DFT results

1. ordered Al0.75In0.25OCl [Fmm2]: r2SCAN+D4 (remark: doubtful: it includes the strain energy of another functional's geometry) energy of mixing from InOCl and AlOCl in the Pmmn structure 41.71 meV/atom
2. ordered Al0.25In0.75OCl [Fmm2]: r2SCAN+D4 (remark: doubtful: it includes the strain energy of another functional's geometry) energy of mixing from InOCl and AlOCl in the Pmmn structure 32.73 meV/atom